First-principles data

clean Ge(001)-2×1, strained by −3.0% in its plane, reaction Si2H6(g) → Si2H5* + H* (dissociative adsorption) at the two atoms of one dimer (bare Ge and bare Ge), 2.41 nm² cell / r2SCAN+rVV10 / formed Si-Ge bond length in the final state (FS): 2.38 Å / formed H-Ge bond length in the final state (FS): 1.54 Å